DFT results

Calculations on a substitutional carbon impurity at the nitrogen site (site 4 of 6) in Al3B5N8 (Cm) (1 of 16 replaced) with HSE06 (remark: doubtful) yield a total spin moment ms of the cell of 0.000 μ_B and a largest on-site spin moment of 0.000 μ_B.
Calculations on a substitutional antimony impurity at the silicon site (site 2 of 2) in GeN8Si5 (I-4) (1 of 10 replaced) with LDA (remark: doubtful) yield a total spin moment ms of the cell of 0.206 μ_B and a largest on-site spin moment of 0.039 μ_B.
Calculations on N substituting for O (site 1 of 2) in Na2TaNbO6 (R3) (1 in 18) with PBE yield a total spin moment ms of the cell of 1 μ_B and a largest on-site spin moment of 0.507 μ_B.
With PBEsol, we obtain for neutral interstitial carbon in C5Si4Sn (P3m1) (periodic cell with 30 atoms) a total spin moment ms of the cell of 2 μ_B and a largest on-site spin moment of 0.345 μ_B.